We ran PBEsol on Ti substituting for Si at the Σ5 (310)[001] symmetric tilt grain boundary in fluorite CoSi2 (one solute atom per 0.89 nm²) (remark: not checked against measurements; the solute relaxes over 1 Å off that site) and found that its energy of the solute at its most stable segregation site minus that on a substitutional site in bulk CoSi2 is -1.19 eV.